r²SCAN + T-matrix and Boltzmann transport predicts that an Ag dopant on a Si site in 4H-SiC (4H polytype, hexagonal (h) Si site, charge -1, 2 unpaired electrons, no free-carrier scattering, averaged over directions) (remark: this method missed its lab check on dopants that give free carriers; the defect's scattering is probably a little low; leaves out scattering by the defect's spin or reorientation; may not be converged in the phonon mesh; rough, as its electronic state depends on the k-points; the force constants are rough; sensitive to a small gap between the defect's levels) has a κ_lat(300 K) at a defect concentration of 1×10¹⁷ cm⁻³ of 423 W/(m K), a phonon thermal conductivity at room temperature and a defect density of 1 × 10¹⁸ cm⁻³ of 385 W/(m K), a κ_lat(300 K) at a defect concentration of 1×10¹⁹ cm⁻³ of 264 W/(m K) and a 300 K lattice thermal conductivity at a defect density of 1E20 cm-3 of 110 W/(m K).